According to hybrid DFT (HSE06), the (Ti_Si–S_C) defect complex in 4H-SiC in #186 (4H polytype, charge +1, spin 1/2, on the quasi-cubic site of C and the quasi-cubic site of Si, about Cs symmetry, nucleus: C with 3 Si at 1.83 to 1.87 Å and 1 Ti at 1.97 Å, 1.97 Å from the atom with the most spin) (remark: not fully relaxed) has a smallest-magnitude principal component of the carbon-13 HFC tensor of -7.51 MHz, a middle principal component of the carbon-13 HFC tensor (ordered by magnitude) of -9.22 MHz, a largest-magnitude principal value of the ¹³C hyperfine tensor of -10.4 MHz and a core polarisation term of the ¹³C isotropic HFCC of 2.86 MHz.
At the r2SCAN+rVV10//rev-vdW-DF2 level, the elementary step Ni(CH2CHCH2)2(ads) → Ni(CH2CHCH2)(CH2CCH2)(ads) + H(ads) on CH3-precovered (6.7 nm⁻²) δ-Ni2Si(100) with Ni termination, indexed in the b < a < c setting (1.05 nm² of surface per periodic cell) (remark: the same calculation in rev-vdW-DF2 missed its lab check on clean surfaces' barriers; the layer rearranges into a higher form than its reference, and a lower one may exist; it binds differently on the clean surface) shows a coverage-induced shift of the transition-state energy from its clean-surface value, both relative to the gas phase of 2.91 eV.
According to r2SCAN with semicore states, a Zn atom (bonded to 4 O at 1.91 to 2.01 Å) in amorphous Ga-Zn-O with Ga:Zn = 1:2 (quenched sample no. 3, free of defects) (remark: such values missed their lab check; a learned potential made the glass) has a C_Q(⁶⁷Zn) of 13.2 MHz.
At the rev-vdW-DF2 level, Rh(cyclo[CCHCHCHCH]) adsorbed on Al/Rh-terminated RhAl(110) precovered with 2.0 Al(CH3) per nm² (1.01 nm² cell) (remark: an adsorbed state may be short-lived) shows a smallest bond length between Rh of the adsorbate and Al of the surface of 2.44 Å, a nearest-neighbor distance from adsorbate Rh to surface Rh of 2.85 Å, a smallest bond length between C of the adsorbate and Rh of the surface of 2.17 Å, a smallest bond length between C of the adsorbate and Al of the surface of 2.53 Å, a length of the longest Rh-C bond within the adsorbed species of 2.36 Å and a d_max(C-C) within the adsorbate of 1.47 Å.
At the RPBE//rev-vdW-DF2 level, the reaction AlH3(N(CH3)3)* → AlH3* + N(CH3)3* on Mo(110) precovered with 2.3 acac per nm² (1.75 nm² cell, acac: acetylacetonate) (remark: it may split as it lands; the layer has a lower arrangement that the search missed; only an estimate, as no saddle converged) shows a transition-state energy relative to the adsorbed reactant of 0.71 eV.
According to r2SCAN+rVV10, the band of the Si-N stretch of NH2 bonded to Si (mixed with the motion of the slab's own bonds; 3 modes per cell) at the reacting site after the step N-H* + SiMe3(NMe2) → N-SiMe2(NMe2)* + CH4 on β-Si3N4(0001) with NH2 and NH coverages of 6.0 and 6.0 nm⁻² (cell covering 1.5 square nanometres) (remark: the product may have lower forms) has an average interatomic distance in the bonds that stretch of 1.727 Å, a Cartesian spring constant between the bonded atoms along the internuclear axis of 20.3 eV/Å² and an assigned motion's contribution to the vibrational band of 75 %.
At the DFT-PBEsol level, the band of the antisymmetric Hf-Cl stretch of Cl bonded to Hf (one mode per cell) at the reacting site after the step Zn-O-H* + HfCl4 → Zn-O-HfCl3* + HCl (earlier: ZnMe2 binds at O-H and loses Me as CH4, then H2O replaces the grafted group's Me with OH, releasing CH4) on hydroxylated (101) face of α-cristobalite SiO2 with 4.9 OH nm⁻² present as single silanols (cell covering 1.6 square nanometres) (remark: such values missed their lab check in r2SCAN+rVV10; the product may have lower forms; less sure, as it couples to atoms that were held) shows an ω_harm of 387 cm⁻¹.
At the HSE06 on r2SCAN geometries level, a Zn atom (bonded to 4 O; 3.76 Å from the defect) at an O vacancy holding one H (charge +1; as H on metal; the missing O was bonded to 4 Zn; nearest metals Zn at 1.8 Å, Zn at 1.9 Å, Zn at 2.6 Å, Zn at 2.7 Å and Zn at 3.1 Å) in amorphous Ga-Zn oxide (Ga:Zn = 1:5) (remark: such values missed their lab check; a learned potential made the glass) shows a C_Q(⁶⁷Zn) of -19.0 MHz.